First-principles data

| Compound | Space group | Case | Method | Remark | Result |
|---|---|---|---|---|---|
| silver gallium ditelluride | I-42d | - | PET-OMat-S (machine-learned potential) | without LO-TO splitting | highest optical phonon frequency at Γ 190 cm-1 |
| Ca3In2Ge | Cmmm | - | PET-MAD-S 1.6 (machine-learned potential) | - | average volume per atom 26.9 Å^3/atom |
| ZrNbMoPd | F-43m | - | HSE06 | - | frequency of the lowest Γ-point optical mode (negative values denote imaginary frequencies) 150.8 cm-1 |
| alpha-carbon monoxide | - | at a pressure of 0.5 GPa | r2SCAN+D3(BJ) | doubtful: two programs disagree under rVV10 | frequency of the lowest Γ-point optical mode (negative values denote imaginary frequencies) 53.19 cm-1 |
| BaCa$_2$LaNi | P4/mmm | - | PBEsol | - | DOS near E$_F$ (about ±0.4 eV) 0.987 states/eV per atom; highest Γ-point phonon frequency of the simulation cell 188.7 cm-1 |
| AgZnSH | R-3m | - | PET-MAD-S 1.6 (machine-learned potential) | - | E$_{form}$ -0.18 eV atom⁻¹ |
| Ti2NbAl3 | P-3m1 | - | PBEsol | - | B$_0$ 123 GPa |
| HgGaAlTeSe$_3$ | P1 | - | PET-OMAD-S+D3(BJ) (machine-learned potential) | - | B$_0$ 39 GPa |